r²SCAN predicts that SrCaS2O8 (P-3m1) has a formation energy from the elements of -2.37 eV/atom. PBEsol gives Y2N (I41/amd) (remark: without LO-TO splitting) a maximum zone-center phonon frequency (no LO-TO splitting) of 377 cm⁻¹. r²SCAN predicts that La2Ni2Ga (Immm) has a formation energy from the elements of -0.45 eV/atom. SevenNet-0+D3(BJ) (machine-learned potential) gives BeMn3S4 (Cm) (remark: doubtful) a modulus of rigidity (Hill average) of 9.89 GPa, a Young's modulus (Voigt–Reuss–Hill average) of 22.92 GPa, a highest Γ-point phonon frequency of the simulation cell of 503.9 cm⁻¹, a VRH Poisson's ratio of 0.159, a polycrystalline longitudinal sound velocity of 2.558 km/s and a shear sound speed (polycrystalline) of 1.629 km/s. OFR2 predicts that Zr4AuGe (I422) has a calculated energy gap of 0.00 eV. HSE06 gives InGa3PSb3 (P3m1) a formation energy from the elements of -0.19 eV/atom. TM gives Ba2CaSiO5 (P-42m) a cell volume per atom of 16.6 Å³ per atom. HSE12+SOC gives Lu2OSeF2 (R-3m) (+2% biaxial strain in the (11-20) plane, other dimensions held) a calculated minimum direct band gap of 3.736 eV. r²SCAN gives B7P2As3Sb2 (R3m) a lowest optical phonon frequency at Γ (imaginary shown as negative) of 66.53 cm⁻¹. HSE06 gives BaScAu2 (P4/mmm) a DOS within ~0.2 eV of EF of 0.691 states/eV per atom and a ⟨vF⟩ of 4.932 10⁵ m/s. PBEsol gives Ca2AuN (R3m) an incompressibility of 62 GPa. PET-OMAD-S (machine-learned potential) gives Y2SSe2 (Immm) a formation energy from the elements of -1.96 eV/atom. PBEsol predicts that GaAlN2 (P3m1) has a cell volume per atom of 10.9 Å³ per atom. LDA predicts that α-Ga2O3 has a total energy with respect to the C2/m structure of 0.47 meV/atom. optB86b-vdW gives Y4HfZrP6 (Cmmm) a DOS within ~0.4 eV of EF of 0.272 states/eV per atom. HSE06 predicts that Cd2SnSiAs4 (I-42m) has a formation energy from the elements of -0.16 eV/atom.